Simulation summary

Formula, Symmetry, Theory, Remark, "E_mix (ref. PbCdS2 and PbCdSe2, both P4/mmm) [meV/atom]"
Pb2Cd2Se3S, I4/mmm, PBE, doubtful: it includes the strain energy of another functional's geometry, -0.636
tetragonal Cd2Pb2S3Se, I4/mmm, LDA, doubtful: the cell and its end members may not have kept one structure, -3.362